Q: What does HSE06 give for U2Fe3Ge (P63/mmc) (remark: doubtful: a missing or small moment may come from starting with too little spin, or none)?
A: The density of states within about 0.4 eV of the Fermi level is 0.694 states/eV per atom.

Q: What does LDA give for trigonal Zr₄S₂Se₅Te (P3m1) ((0001) in-plane biaxial strain of -0.75%)?
A: The density of states within about 0.4 eV of the Fermi level is 0.220 states/eV per atom.